## RuNiAl2 [Fm-3m]
r²SCAN+rVV10 results
density of states within about 0.4 eV of the Fermi energy: 0.334 states/eV per atom

## Sn3Si5 [P1]
r²SCAN results
density of states within about 0.4 eV of the Fermi energy: 0.128 states/eV per atom

## Fe2CoNiB4 [Pm], Cu substituting for Fe (site 1 of 2), 25% Cu
MS2 results
remark: doubtful
density of states within about 0.4 eV of the Fermi energy: 0.361 states/eV per atom
spin polarization P close to the Fermi level: -1.28 %
total magnetization of the cell: 2.09 Bohr magnetons
highest spin magnetic moment among all atomic sites: 1.066 Bohr magnetons

## RbKBi4 [I-4m2]
PBE results
density of states within about 0.4 eV of the Fermi energy: 0.560 states/eV per atom
excess enthalpy over a mechanical mixture of Fd-3m KBi2 and Fd-3m RbBi2: 1.526 meV/atom

## TiAu4 [I4/m], Ti-site Ta, x_Ta = 25%
PBE results
remark: doubtful
density of states within about 0.4 eV of the Fermi energy: 0.551 states/eV per atom

## TiTaCN [R3m], neutral Ta vacancy, 28-atom supercell
PBE results
density of states within about 0.4 eV of the Fermi energy: 0.283 states/eV per atom

## MoRu [P-6m2], neutral Ru vacancy, under +1.2% of biaxial strain in the (0001) plane, 36-atom cell
PBEsol results
density of states within about 0.4 eV of the Fermi energy: 0.987 states/eV per atom

## LaY [R3m], neutral interstitial C atom, 24-atom supercell
LDA results
density of states within about 0.4 eV of the Fermi energy: 1.447 states/eV per atom

## TiFe [Pm-3m], Co substituting for Fe, 12.5% Co
PBEsol results
density of states within about 0.4 eV of the Fermi energy: 0.511 states/eV per atom
spin polarization P close to the Fermi level: 7.37 %
total magnetization of the cell: 0.380 Bohr magnetons
highest spin magnetic moment among all atomic sites: 0.302 Bohr magnetons

## Mn2IrGe [F-43m], Ge-site Sb, x_Sb = 12.5%
PBEsol results
remark: doubtful
density of states within about 0.4 eV of the Fermi energy: 0.720 states/eV per atom
spin polarization P close to the Fermi level: 73.10 %
total magnetization of the cell: 25.02 Bohr magnetons
highest spin magnetic moment among all atomic sites: 2.955 Bohr magnetons

## SnSiGe2 [P3m1], Sb substituting for Sn, under +2% of biaxial strain in the (0001) plane, 1 in 9
LDA results
remark: doubtful
density of states within about 0.4 eV of the Fermi energy: 0.153 states/eV per atom

## C54 TiSi2 [Fddd]
PBE results
density of states within about 0.4 eV of the Fermi energy: 0.366 states/eV per atom